The reaction Hf(OH)2* + 2 F* → Hf vacancy + HfF2(OH)2(g) at a top Hf atom (originally bonded to 6 F; already out on the surface, 6.3 Å from its lattice site) on fluorinated m-HfO2(-111), F areal density 18.3 × 10¹⁴ cm⁻² (reconstructed surface, 1.31 nm² cell) was studied in rev-vdW-DF2//r2SCAN+rVV10 (remark: not checked against measurements; the surface has many rebuilt forms, and lower ones may exist; the surface is metastable, as it has a lower form), where its desorption energy (E_des) of the etch product equals 2.35 eV. A C atom (in C4F3; bonded to F and C, and to Al of the surface) of reacted hexafluorobutadiene (split into 3 × F (on Al) and C4F3 (on Al and N)) on bare AlN(10-10) (coverage 1.08 per nm²) was studied in HSE06 ΔSCF on r2SCAN+rVV10 geometries (remark: not checked against measurements; other products may be lower), where its C 1s BE shift (reference: C attached to C and 2 F in C4F6 vapor) equals -5.94 eV. Within rev-vdW-DF2, an ordered monolayer of the phosphonic acid C11H26NO3P (R-PO(OH)2 → RPO3H* + ½ H2, R = 11-aminoundecyl) on clean Pt(111) (grafting density 4.28 molecules/nm², 2 per simulation cell) (remark: this kind of calculation missed its lab check; such tilts were far too large) is found to have an average inclination of the tails to the substrate normal of 39.5 deg. Within optB88-vdW//rev-vdW-DF2, the reaction Ru(chd)(CO)3* → Ru(chd)(CO)2* + CO* on Ru/Si-terminated CsCl-type RuSi(110) precovered with 12.9 Si per nm² (1.7 nm² cell, chd: 1,3-cyclohexadiene) (remark: the same calculation in rev-vdW-DF2 missed its lab check on clean surfaces' barriers; the clean surface was searched harder than the layer; it binds differently on the clean surface) is found to have a coverage-induced shift of the transition-state energy from its clean-surface value, both relative to the gas phase of 1.62 eV. Within HSE06 on r2SCAN+rVV10 geometries, Sr-doped wurtzite Zn0.67Mg0.33O with Sr on 4.17% of cation sites (0 GPa, one Zn30Mg16Sr2O48 quasirandom supercell, spatially uniform +P to −P switching through P6_3/mmc) is found to have a calculated band-gap energy (at the transition state) of 3.30 eV. An erbium atom occupying a strontium lattice site (ErSr) in cubic STO (growth conditions chosen to minimise the dopant's formation energy, chemical potentials of -2.54 eV (Er) and -2.13 eV (Sr) referenced to the elements) was studied in r2SCAN with HSE06 band edges (remark: the guest's 4f shell is frozen; not checked against measurements), where its formation energy E_f of the defect with charge +1 for a Fermi level at the top of the valence band equals -2.95 eV and its defect formation energy at mid-gap equals -1.28 eV. O vacancy close to the In0.5Ga0.5As(110)/Al2O3 interface (2.5 Å into the amorphous Al2O3 from interface 2, the lower (110) face of In0.5Ga0.5As against Al2O3, at a site bonded to 3 Al) was studied in r²SCAN (remark: one site in one model; one charge is only metastable; includes a wider rearrangement of the stack; not converged with the cell's size; a lower structure may be missing; the same calculation in HSE06 missed its lab check), where its defect transition level (+2/+1) above E_V of In0.5Ga0.5As equals 0.61 eV and its defect transition level (+2/0) above E_V of In0.5Ga0.5As equals -0.07 eV. Si substituting for Al at the As core of a 30° Shockley partial in AlAs (aluminum arsenide) in F-43m (Burgers vector 1/6⟨112⟩, line along ⟨110⟩, glide plane (111), core structure: glide set, with its core atoms paired along the line, one defect per 16.1 Å of line) was studied in r²SCAN (remark: this method missed its lab check in Si; includes the potential of a charged line, which depends on the cell), where its E_b to the dislocation (q = +1, E_b > 0 attractive) equals 0.07 eV. Within r2SCAN+rVV10, the reaction Zr* + 4 F* + SiBr4(g) → Zr vacancy + ZrF3Br(g) + SiFBr3(g) at a top Zr atom (originally bonded to 6 F) on non-crystalline ZrF4 (1.39 nm² surface cell) (remark: this method missed its lab check on which materials etch; one site of one small amorphous model) is found to have an energy change of the overall reaction per etched atom of 2.60 eV. Within HSE06//r2SCAN+rVV10, the removal of one surface atom as H2O(g) on initially pristine α-Al2O3(1-102) with HF adsorbed at 12.3 nm⁻² (1.22 nm² surface cell) (remark: not checked against measurements; a rebuilt layer, which a real surface needn't reach; an upper bound) is found to have a removal energy at the easiest site found, with any ligands taken from the surface of 0.64 eV. Within HSE06, a near-interface Ge vacancy in GeO2/Ge(001) (7.9 Å into the Ge from interface 1, at a site bonded to 4 Ge) (remark: one site in one model; one charge is only metastable; not converged with the cell's size; this method missed its lab check) is found to have a -2/-3 trap level above the valence band edge of amorphous GeO2 of 4.21 eV and a CTL (-2/-3) depth below the a-GeO2 CBM of 0.98 eV. Within PBEsol ΔSCF on HSE06 geometries, an O atom (bonded to 2 Si at 1.62 to 1.70 Å and 1 Hf at 2.42 Å; 2.5 Å from the defect's centre; 0.9 Å into the amorphous SiO2 from the SiO2/HfO2 interface nearest the channel's upper face) at an O vacancy (charge 0; 1.6 Å into the amorphous SiO2 from the SiO2/HfO2 interface nearest the channel's upper face) in a stack of HfO2 on SiO2/Si(001) (remark: atoms' shifts narrowly missed their lab check; one small model of the interface) is found to have an O 1s core-level shift relative to the mean binding energy inside the defect-free amorphous SiO2 on the channel's upper face of 0.54 eV, an O 1s shift, initial-state part, relative to the mean line inside the defect-free amorphous SiO2 on the upper face of the channel of 0.89 eV and a final-state ΔE_B of O 1s relative to the mean line in amorphous SiO2 on the channel's upper surface without the defect of -0.35 eV. Within r²SCAN, an O vacancy with added Cl near the interface of nitrided SiO2 on the polar faces of 4H-SiC (0.9 Å into the amorphous SiO2 from interface 1, the Si face, (0001), of 4H-SiC against nitrided SiO2) (remark: one site in one model; the same calculation in HSE06 missed its lab check) is found to have an E(+1/0) − E_V in terms of the 4H-SiC valence band edge of 2.14 eV. Within r2SCAN on r2SCAN+rVV10 geometries, an O atom (in C6H17HfN2O; bonded to H and Hf) of the adsorbed product of the step O-Hf(NEtMe)3* + H2O → O-Hf(NEtMe)2(OH)* + HNEtMe (earlier: Hf(NEtMe)4 binds at O-H and loses NEtMe as HNEtMe) on a-InGaZnO4 functionalized with OH at 6.9 groups/nm² (surface coverage 0.86 nm⁻²) (remark: one small patch, and a learned potential made the glass; the surface is metastable, as it has a lower form; the product may have lower forms) is found to have a Bader atomic charge q(O) in the electronic ground state of -1.32 e, a Bader atomic charge q(O) in the core-hole final state, hole charge counted of -0.93 e and an increase in the adsorbate's Bader electron population with the core hole (an overestimate of the charge transfer) of 0.17. the reactant complex of the gas-phase protolysis Mo((CH3)3CN)2Cl2 + HCOOH → Mo((CH3)3CN)2(HCOO)Cl + HCl (calculated as a singlet) was studied in ωB97X-D3(BJ), where its entropy change from the isolated reactants at 298 K and 1 bar equals -173.5 J/(mol K) and its sum of Hirshfeld charges on the atoms of the first reactant equals -0.09 e. amorphous In-Ga oxide (In:Ga = 1:2) (defect-free) was studied in r²SCAN (remark: such values missed their lab check; a learned potential made the glass), where its average magnitude of the ⁷¹Ga quadrupole coupling constant C_Q, maximum of 8 quenched samples equals 18.8 MHz and its 1σ configurational spread of the mean ⁷¹Ga quadrupole coupling magnitude C_Q among 8 quenched configurations equals 0.8 MHz. Within r2SCAN+rVV10, a C atom (bonded to H, 2 C and Hf) of intact adsorbed HfCp(NMe2)3 on clean Ir(111) (surface coverage 0.98 nm⁻²) (remark: partly dissociated, with a bond stretched by over 18%) is found to have a bond length d(C-H) of 1.09 Å, a d_min(C–C) of 1.36 Å, a longest C–C bond length of 1.47 Å, a bond length d(C-Hf) of 2.83 Å and a height along the surface normal, measured from the adsorbate-free slab's topmost heavy atom of 3.0 Å. Within r2SCAN+rVV10, the etch step CH2F2(g) → CH2F (on 1 O) + F (on 2 In) (CH2F2 breaking its C-F bond) on clean bixbyite-type In2O3(111) (1.78 nm² surface cell) (remark: charges from the smooth valence density) is found to have a net charge of the gas-derived atoms at the transition state from Bader analysis of -0.13 e and a summed Bader partial charge of the atoms supplied by the gas (after reaction, before product desorption) of -0.23 e. CH3F* on Si-terminated HfSi(210) (cell axes b < c < a) was studied in optB88-vdW//rev-vdW-DF2 (remark: the same calculation in rev-vdW-DF2 missed its lab check on binding energies), where its harmonic free energy of adsorption at 10 Pa and 200 °C equals 0.42 eV, its harmonic free energy of adsorption at 10 Pa and 300 °C equals 0.63 eV and its harmonic free energy of adsorption at 10 Pa and 400 °C equals 0.84 eV. aqueous-phase W–O bond scission in the WO3 cluster model WO2(OH)-OWO2OH by HO2⁻ without O–O cleavage in the anion (pathway other than the lowest located, new ligand first coordinates at the metal center, 3 additional waters treated explicitly, 1 molar etchant) was studied in ωB97M-V/C-PCM//B3LYP-D4 (remark: this method missed its lab check; the metal has fewer neighbors than in many solids, so may react far more easily than its film; the metal may hold too few waters; ωB97M-V's barriers on metals are below measured ones; forms with a further bridge, which can be much lower, were left out), where its Gibbs energy of activation at 25 °C taken as the largest increase from the reactants or any preceding minimum equals 55.0 kJ/mol. Within rev-vdW-DF2, the cyclic surface species cyclo[C(CC)CCCHCH] on the mixed aluminum/ruthenium-terminated RuAl(110) face is found to have a shortest C-Ru distance (adsorbate C, surface Ru) of 1.98 Å, a shortest C-Al distance (adsorbate C, surface Al) of 2.03 Å, a d_max(C-C) within the adsorbate of 1.47 Å and a d_C–H of the adsorbed species of 1.09 Å. A surface Ga atom (bonded to 3 As, and to C of the adsorbate; 0.2 Å below the adsorbate-free surface's top heavy atom) beside intact adsorbed AlEt3 on pristine GaAs (110) facet (surface coverage 0.74 nm⁻²) was studied in HSE06 ΔSCF on r2SCAN+rVV10 geometries (remark: its lab check passed, but had no case like this; partly dissociated, with a bond stretched by over 18%; its calibration, in a metal, may not carry over), where its Ga 2p3/2 binding energy (referenced to the vacuum level of the adsorbate-free surface, calibrated to one measured line) equals 1121.40 eV. The reaction O-H* + O-GeMe3* → (O)2GeMe2* + CH4 (later ligand exchange; following O-H* + GeMe4 → O-GeMe3* + CH4; the grafted Ge is bonded to one O of the surface) on OH-covered a-SiO2 with 4.1 OH sites per nm² (1.45 nm² supercell) was studied in r2SCAN+rVV10 (remark: one patch of a glass that a learned potential made), where its calculated HOMO–LUMO gap of the thin slab before reaction (including surface states) equals 5.83 eV, its calculated E_LUMO − E_HOMO of the thin slab in the TS configuration (surface states counted) equals 4.41 eV and its calculated HOMO–LUMO gap of the thin slab after reaction (including surface states, any gaseous by-product removed) equals 6.04 eV. The band of the Si-H stretch of SiH bonded to Ge and two Si (one mode per cell) at the reacting site after the step SiH3Cl(g) → SiH2Cl* + H* (at the two atoms of one dimer (bare Si and bare Ge)) on clean Si(001)-2×1 (2.4 nm² cell) was studied in PBEsol (remark: not checked against measurements; the product may have lower forms), where its absolute IR intensity A per cell (E-field perpendicular to the surface) equals 7.6 km/mol.